Simulation summary

MACE-MPA-0 (machine-learned potential) run on tetragonal NbOF₂ (No. 123) finished: elastic stiffness c44 = 25.13 GPa, Poisson's ratio ν_H in the Hill approximation = 0.307, polycrystalline longitudinal sound velocity = 7.155 km s⁻¹, S-wave velocity of the polycrystalline material = 3.775 km s⁻¹, θ_D^el = 486.0 K
GFN1-xTB (tight binding) run on tetragonal Ga₃PAs₂ (No. 119) finished: elastic stiffness c44 = 39.54 GPa, Poisson's ratio ν_H in the Hill approximation = 0.276, Vickers hardness (empirical model) = 4.813 GPa, polycrystalline longitudinal sound velocity = 4.731 km s⁻¹, S-wave velocity of the polycrystalline material = 2.633 km s⁻¹, θ_D^el = 304.9 K
PET-MAD-S 1.6 (machine-learned potential) run on tetragonal Pt₈Cd (No. 139) finished: elastic stiffness c44 = 61.49 GPa, Poisson's ratio ν_H in the Hill approximation = 0.383, polycrystalline longitudinal sound velocity = 3.708 km s⁻¹, S-wave velocity of the polycrystalline material = 1.612 km s⁻¹, θ_D^el = 216.6 K
PET-OMat-S+D3(BJ) (machine-learned potential) run on trigonal In₇GaN₅As₃ (No. 156) finished: elastic stiffness c44 = 13.68 GPa, Poisson's ratio ν_H in the Hill approximation = 0.374, Vickers hardness (empirical model) = 3.537 GPa, polycrystalline longitudinal sound velocity = 4.303 km s⁻¹, S-wave velocity of the polycrystalline material = 1.932 km s⁻¹, θ_D^el = 241.8 K
PET-OMat-S (machine-learned potential) run on tetragonal Ti₆In₂N (No. 123) finished: elastic stiffness c44 = 64.58 GPa, Poisson's ratio ν_H in the Hill approximation = 0.327, polycrystalline longitudinal sound velocity = 5.534 km s⁻¹, S-wave velocity of the polycrystalline material = 2.808 km s⁻¹, θ_D^el = 369.3 K
PET-OMat-S (machine-learned potential) run on tetragonal PtTa₂O₆ (No. 136) finished: elastic stiffness c44 = 52.15 GPa, Poisson's ratio ν_H in the Hill approximation = 0.344, polycrystalline longitudinal sound velocity = 5.282 km s⁻¹, S-wave velocity of the polycrystalline material = 2.578 km s⁻¹, θ_D^el = 371.4 K
PET-OMat-S (machine-learned potential) run on trigonal Ba₆NiZn (No. 163) finished: elastic stiffness c44 = 4.57 GPa, Poisson's ratio ν_H in the Hill approximation = 0.299, polycrystalline longitudinal sound velocity = 2.125 km s⁻¹, S-wave velocity of the polycrystalline material = 1.138 km s⁻¹, θ_D^el = 101.6 K
MACE-MPA-0 (machine-learned potential) run on tetragonal Pt₅Co₂Sn (No. 139), lattice parameters set to Ni₅Co₂Sn values finished: elastic stiffness c44 = 229.1 GPa, Poisson's ratio ν_H in the Hill approximation = 0.353, polycrystalline longitudinal sound velocity = 6.488 km s⁻¹, S-wave velocity of the polycrystalline material = 3.095 km s⁻¹, θ_D^el = 452.5 K